First-principles data

Calculations on a Si vacancy near the interface of SiO2 on relaxed Si0.5Ge0.5(001) (3.3 Å into the Si0.5Ge0.5 from interface 2, at a site bonded to 2 Ge + 2 Si) with HISS (remark: one site in one model; a nearby site is lower; a lower state of another sort isn't counted; the same calculation in HSE06 missed its lab check) yield an E(-1/-2) − E$_V$, with E$_V$ of Si$_{0.5}$Ge$_{0.5}$ of 1.15 eV.